Compound & Symmetry & Method & Theoretical band gap Eg [eV] & measured \\
\hline
orthorhombic BaIn4Te7 & Pmn21, orthorhombic & HSE06 & 1.57 & - \\
1T-PtS2 & P-3m1 & HSE06 & 1.23 & band gap = 0.95 eV \\
orthorhombic CePdH4 & Cmcm, orthorhombic & HSE06 & 0.00 & - \\
tetragonal La2CrNi3As4 & P-4m2, tetragonal & HSE06 & 0.00 & - \\
monoclinic TaCl4 & C2/m, monoclinic & HSE06 & 2.11 & - \\
Cs2CaCu2Cl6 & C2/m & r2SCAN+rVV10 & 2.91 & - \\
monoclinic Ta2VTe4 & C2/m, monoclinic & r2SCAN & 0.00 & - \\
monoclinic C4H14Cl2N2O & C2/c, monoclinic & r2SCAN+rVV10 & 5.87 & - \\